Simulation summary

[r2SCAN] amorphous multicomponent oxide with In, Ga and Zn cations in a mole ratio of 2:1:2, O atom (bonded to 4 Zn; to 3 Zn without the defect; 3.98 Å from the defect) at interstitial H (charge -1; as a hydroxyl; nearest metals Zn at 2.6 Å, In at 2.6 Å, In at 2.9 Å, In at 2.9 Å and In at 3.0 Å) (remark: such values missed their lab check; a learned potential made the glass; it may ionize in a larger cell; metals trap two of the electrons, and in HSE06 such forms are almost never as stable as charge +1): nuclear quadrupole coupling constant C_Q of ¹⁷O = 3.44 MHz, quadrupolar asymmetry parameter ηQ = 0.81
[HSE06 on r²SCAN geometries] GaAlAs2 (P-4m2) with C on 6.25% of the As sites (1.4×10²¹ cm⁻³), ordered alloy, periodic array of neutral dopants, at the undoped r2SCAN lattice, no spin-orbit coupling (remark: this method missed its lab check): blue shift of the absorption edge = 0.146 eV, optical effective mass of the valence-band holes = 0.504 m₀, bare free-carrier plasmon energy = 1.94 eV